Calculated properties

When rutile TiO2 with 1 Al for Ti and 1 Ta for Ti in 8 formula units (lowest arrangement found, (101) film clamped to the lattice of MoO2, space group P1, the ideal rutile cell's axes) is calculated with PBEsol (remark: not checked against measurements; for one orientation of the dopants), the lattice parameter a is 4.633 Å, the cell parameter along the b axis is 4.846 Å, the length of lattice vector c is 2.921 Å, the volume per formula unit is 32.76 Å^3 and the greatest deviation of any interaxial angle from 90° is 2.5 degrees.

We ran LDA on layered hexagonal (held flat) GaN with Lu on 41.7% of the cation sites (stress-free, one quasi-random Ga28Lu20N48 cell) (remark: not checked against measurements) and found that its lattice parameter a is 3.541 Å and its unit-cell dimension along the c axis is 4.605 Å.

When PbTaS2 (space group P6_3/mmc) is calculated with r2SCAN, the lattice parameter a is 3.362 Å and the length of lattice vector c is 17.910 Å. As measured, PbTaS2 (P63/mmc) has a = 3.3 Å (hexagonal).

We ran r2SCAN on the polar o-phase of Hf0.5Zr0.5O2 (Pca2₁) ((111) film at +1% biaxial strain, one quasi-random Hf16Zr16O64 cell) (remark: not checked against measurements) and found that its lattice parameter a is 5.290 Å, its unit-cell edge b is 5.072 Å and its unit-cell dimension along the c axis is 5.094 Å.

When wurtzite GaN with 25% Zn and 8.33% W on the cation sublattice (stress-free, one quasi-random Ga32Zn12W4N48 cell) is calculated with r2SCAN+rVV10 (remark: not checked against measurements), the lattice parameter a is 3.221 Å and the unit-cell dimension along the c axis is 5.223 Å.

We ran PBEsol on w-Al0.67Sc0.33N with 18.8% Ge and 6.25% compensating vacancies on the cation sublattice (stress-free, one quasi-random Al20Sc16Ge9N48 cell) (remark: not checked against measurements) and found that its lattice parameter a is 3.303 Å and its unit-cell dimension along the c axis is 4.916 Å.

When Ti-substituted Pca2₁ Hf0.5Zr0.5O2, 6.25% of cation sites ((111) film at +2% biaxial strain, one quasi-random Hf15Zr15Ti2O64 cell) is calculated with LDA (remark: not checked against measurements), the lattice parameter a is 5.239 Å, the unit-cell edge b is 5.015 Å and the unit-cell dimension along the c axis is 5.026 Å.

We ran PBEsol on wurtzite GaN with Sr on 4.17% of the cation sites and Hf on 4.17% of the cation sites (stress-free, one quasi-random Ga44Sr2Hf2N48 cell) (remark: not checked against measurements) and found that its lattice parameter a is 3.231 Å and its unit-cell dimension along the c axis is 5.226 Å.